Calculated properties

Na3AgO2 (Ibam) was studied in r²SCAN, where its direction-averaged phonon thermal conductivity of the isotopically pure crystal at 300 K from the Boltzmann transport equation with r2SCAN equals 4.33 W/m·K and its fractional four-phonon contribution to the inverse lifetime of heat-carrying phonons at 300 K from Boltzmann transport theory at the r2SCAN level equals 8 %. Within r²SCAN, half-Heusler LuNiSb (F-43m) is found to have a direction-averaged phonon thermal conductivity of the isotopically pure crystal at 300 K from the Boltzmann transport equation with r2SCAN of 11.50 W/m·K, a fractional four-phonon contribution to the inverse lifetime of heat-carrying phonons at 300 K from Boltzmann transport theory at the r2SCAN level of 6 % and a lattice thermal conductivity enhancement on isotopic purification at 300 K (r2SCAN) of 2.0 %. Within r²SCAN, 2H-AlCuO2 (temperature: 300, grain: 20) is found to have a direction-averaged phonon thermal conductivity of the isotopically pure crystal at 300 K from the Boltzmann transport equation with r2SCAN of 64.85 W/m·K, a mean relative phonon linewidth at 300 K (BTE, r2SCAN) of 1.4 %, a fraction of the phonon thermal conductivity carried by interband tunneling at 300 K (r2SCAN BTE) of 0.0 % and a fractional four-phonon contribution to the inverse lifetime of heat-carrying phonons at 300 K from Boltzmann transport theory at the r2SCAN level of 7 %. Within r²SCAN, BaZnAsF (P4/nmm) is found to have a direction-averaged phonon thermal conductivity of the isotopically pure crystal at 300 K from the Boltzmann transport equation with r2SCAN of 4.15 W/m·K and a fractional four-phonon contribution to the inverse lifetime of heat-carrying phonons at 300 K from Boltzmann transport theory at the r2SCAN level of 7 %. Pt4SeS3 (I-42m) (temperature: 300) was studied in r²SCAN, where its direction-averaged phonon thermal conductivity of the isotopically pure crystal at 300 K from the Boltzmann transport equation with r2SCAN equals 49.20 W/m·K, its fraction of the phonon thermal conductivity carried by interband tunneling at 300 K (r2SCAN BTE) equals 0.0 % and its fractional four-phonon contribution to the inverse lifetime of heat-carrying phonons at 300 K from Boltzmann transport theory at the r2SCAN level equals 10 %.